DFT results

PET-OMAD-S+D3(BJ) (machine-learned potential) predicts that SrLaGaO4 in I4mm (+2% uniaxial strain along [110]) has a strain energy Es of 2.273 meV/atom and a uniaxial normal stress (compression negative) of 2.711 GPa. PBEsol gives Al3InP4 in P-43m (+0.5% uniaxial strain along [001]) a strain energy Es of 0.120 meV/atom and a uniaxial normal stress (compression negative) of 0.381 GPa. PBE predicts that Si4Ge3Sn in Pm (+1.5% biaxial strain in the (100) plane) has a strain energy Es of 5.266 meV/atom and a direction-averaged in-plane stress σip (positive for tension) of 2.397 GPa. PET-MAD-S 1.6 (machine-learned potential) predicts that La2Ni7 in R-3m (+2% biaxial strain in the (0001) plane, other dimensions held) has a strain energy Es of 10.15 meV/atom and a direction-averaged in-plane stress σip (positive for tension) of 5.355 GPa. r2SCAN gives tetragonal ordered Cd₀.₂Mg₀.₈O in I4̄m2 ((001) plane strained biaxially by +1.6%, remaining dimensions unchanged) a strain energy Es of 4.862 meV/atom and a direction-averaged in-plane stress σip (positive for tension) of 3.904 GPa. PET-MAD-S 1.6 (machine-learned potential) predicts that monoclinic Ti₅WC₃ in Cm (sheared by +2.25% between the [010] and [100] axes) has a strain energy Es of 2.285 meV/atom and a σ_shear of 2.474 GPa. LDA predicts that 1T-HfSe₂ (biaxial ε∥ = -3%, (0001) plane) has a strain energy Es of 19.50 meV/atom and a direction-averaged in-plane stress σip (positive for tension) of -4.278 GPa. MACE-MPA-0 (machine-learned potential) gives MoNiP2 in P-3m1 (-1.6% biaxial strain in the (0001) plane) a strain energy Es of 5.176 meV/atom and a direction-averaged in-plane stress σip (positive for tension) of -3.933 GPa. SevenNet-l3i5 (machine-learned potential) predicts that cubic AsTe in Fm3̄m (biaxial ε∥ = +0.5%, (001) plane) has a strain energy Es of 0.665 meV/atom and a direction-averaged in-plane stress σip (positive for tension) of 0.815 GPa. PET-MAD-S 1.6+D3(BJ) (machine-learned potential) gives rhombohedral ordered AlP₀.₅As₀.₅ in R3m (uniaxial strain ε = +3% along [0001]) a strain energy Es of 8.035 meV/atom and a uniaxial normal stress (compression negative) of 4.025 GPa. GFN1-xTB (tight binding) gives orthorhombic ordered InP₀.₂₅As₀.₇₅ in Cmm2 (biaxial ε∥ = +1.2%, (100) plane) a strain energy Es of 1.963 meV/atom and a direction-averaged in-plane stress σip (positive for tension) of 0.969 GPa. PBEsol predicts that CsKY2Cd2N4 in I-42m (+1.6% biaxial strain in the (001) plane, other dimensions held) has a strain energy Es of 5.332 meV/atom and a direction-averaged in-plane stress σip (positive for tension) of 2.314 GPa. r2SCAN gives orthorhombic LuSc₂N₃ in Immm (uniaxial strain ε = +1.6% along [001]) a strain energy Es of 3.372 meV/atom and a uniaxial normal stress (compression negative) of 5.951 GPa. PBEsol predicts that TiRuIrAl in P4mm (+1.2% biaxial strain in the (110) plane) has a strain energy Es of 5.286 meV/atom and a direction-averaged in-plane stress σip (positive for tension) of 5.275 GPa. MACE-MPA-0 (machine-learned potential) predicts that tetragonal Sr₂ZrRuO₆ in I4/m (uniaxially strained by +1.5% along [100], zero transverse strain) has a strain energy Es of 2.076 meV/atom and a uniaxial normal stress (compression negative) of 3.266 GPa. PET-OMat-S (machine-learned potential) gives trigonal CdZn₂S₃ in P3m1 (uniaxial strain ε = -1.2% along [11̄00]) a strain energy Es of 0.665 meV/atom and a uniaxial normal stress (compression negative) of -0.820 GPa.